DFT results

According to r2SCAN ΔSCF on r2SCAN+rVV10 geometries, a surface O atom (bonded to Zn, and to Ga of the adsorbate; accepting an H bond from O; 0.6 Å above the adsorbate-free surface's top heavy atom) beside the adsorbed product of the step O-Ga(NMe2)2* + H2O → O-Ga(NMe2)(OH)* + HNMe2 (earlier: Ga(NMe2)3 monomer binds at O-H and loses NMe2 as HNMe2) on hydroxylated wurtzite ZnO(0001) with a bridging OH density of 5.6 × 10¹⁴ cm⁻² (surface coverage 0.92 nm⁻²) (remark: its lab check passed, but had no case like this; the slab has an unscreened polarization field; the product may have lower forms) has a final-state component of the O 1s CLS (referenced to the substrate line) of 0.31 eV.